Computed values

dissociation of adsorbed CH₂CH(CH₂)O into adsorbed CH₂CHCH₂ and O on Rh(211) by harmonic transition-state theory on r²SCAN+rVV10//rev-vdW-DF2 (remark: the same calculation in rev-vdW-DF2 missed its lab check on barriers; the slab's lower magnetic state isn't used) => log₁₀ of the forward rate constant k_f (s⁻¹) at 200 °C 10.3, log₁₀ of the forward rate constant k_f (s⁻¹) at 300 °C 10.8, log₁₀ of the forward rate constant k_f (s⁻¹) at 400 °C 11.1, log10 of the reverse reaction rate per site in s⁻¹ at unit coverages and 300 °C -3.2
amorphous Si3N4 with 4.3 NH2 and 4.3 NH per nm², reaction Ge2H6 → Ge2H5* + H* (with the H going to the surface's N, opening one of the surface's Si-N bonds), 1.16 nm² cell, gas at 10 Pa by transition-state theory on rev-vdW-DF2//r²SCAN+rVV10 (remark: this method missed its lab check on sticking probabilities; its edge-sharing tetrahedra may be unusually reactive; one patch of a glass that a learned potential made; the product can fall back, so it assumes a further step that takes 1 s; the slab has a lower form; with estimated vibrations) => common logarithm of the net per-site reaction rate in s⁻¹ at 150 °C, competition from other reactions ignored -11.8, common logarithm of the net per-site reaction rate in s⁻¹ at 250 °C, competition from other reactions ignored -11.9, common logarithm of the net per-site reaction rate in s⁻¹ at 350 °C, competition from other reactions ignored -12.0, common logarithm of the net per-site reaction rate in s⁻¹ at 450 °C, competition from other reactions ignored -12.0
reaction AsCl₂Br(g) + e⁻ → AsClBr⁺(g) + Cl⁻(g) + e⁻ by PBE0-D3(BJ)//ωB97X-D3(BJ) (remark: not checked against measurements) => 0 K thermochemical limit for the reaction 8.14 eV
reaction 1/3 Ru3(CO)12(g) + 4 O3(g) → Ru(s) + 4 CO2(g) + 4 O2(g) by r²SCAN+rVV10//rev-vdW-DF2 (remark: this method missed its lab check, putting depositions too far uphill) => reaction energy from total electronic energies -16.70 eV, Δ_rG at 200 °C, p_i = 1 bar for every gas -18.85 eV, Δ_rG at 300 °C, p_i = 1 bar for every gas -19.32 eV, Δ_rG at 400 °C, p_i = 1 bar for every gas -19.77 eV
amorphous InGaZnO₄ (a-InGaZnO₄), O atom (bonded to 2 In, 1 Ga and 1 Zn at 1.90 to 2.30 Å), defect-free, melt-quenched sample 3 by r2SCAN meta-GGA (remark: such values missed their lab check; a learned potential made the glass) => NQCC C_Q for ¹⁷O 1.93 MHz, EFG tensor asymmetry 0.74
Si(100)-(2×1) with two Cl atoms per dimer, one at each end, Cl atom (in CH3AlCl; bonded to Al) of reacted AlMe2Cl (split into CH3AlCl2 (with Cl from the slab, with no bond to the surface) and CH3 (on Si)), 0.85 nm⁻² coverage by r²SCAN ΔSCF on r²SCAN+rVV10 geometries (remark: its lab check passed, but had no case like this; other products may be lower) => Cl 2p3/2 XPS peak position on a binding-energy scale zeroed at the adsorbate-free surface's vacuum level and calibrated with one measured line 204.71 eV
a 4-layer stack of MoS2 in AbA CaC AcA CbC stacking, sites lettered from the bottom, anions in capitals by r²SCAN+rVV10 (remark: not checked against measurements) => projected weight of the lowest-energy conduction band state on layer 1 from the bottom 0.00 %, projected weight of the lowest-energy conduction band state on layer 2 from the bottom 50 %, projected weight of the lowest-energy conduction band state on layer 3 from the bottom 50 %, projected weight of the lowest-energy conduction band state on layer 4 from the bottom 0.00 %
gas-phase dissociative ionization e⁻ + Pd(acac)2 → Pd(acac)⁺ + acac + 2 e⁻, acac: acetylacetonato by B2GP-PLYP-D3(BJ)//ωB97X-D3(BJ) (remark: not checked against measurements) => 0 K thermochemical limit for the reaction 11.12 eV
dissociative electron ionisation of an isolated TiOF molecule giving neutral TiF, O⁺ and 2 outgoing electrons by CCSD(T)//ωB97X-D3(BJ) (remark: not checked against measurements; a large triples correction) => 0 K thermochemical limit for the reaction 20.53 eV
gallium monoarsenide (GaAs), C replacing As (C_As), in the q = -1 charge state by GGA-PBEsol => on-site IFC of C (isotropic) 14.0 eV/Å²
Br loss from MoCl₂Br₃⁺ to give MoCl₂Br₂⁺ in the gas phase by ωB97M-V//ωB97X-D3(BJ) (remark: not checked against measurements; a ground state's spin is unsure) => 0 K dissociation energy 0.53 eV
the reaction MoH2Cp2* + H* → MoHCp2* + H2* on Mo(111) by harmonic transition-state theory on r²SCAN+rVV10//rev-vdW-DF2 (remark: the same calculation in rev-vdW-DF2 missed its lab check on barriers; the barrier may be far too high, as the path may not begin at the reactant's lowest pose) => log10 of the forward rate constant in s⁻¹ at 200 °C, per site at unit coverages -2.9, log10 of the forward rate constant in s⁻¹ at 300 °C, per site at unit coverages -0.1, log10 of the forward rate constant in s⁻¹ at 400 °C, per site at unit coverages 1.9, log10 of the reverse reaction rate per site in s⁻¹ at unit coverages and 300 °C -5.8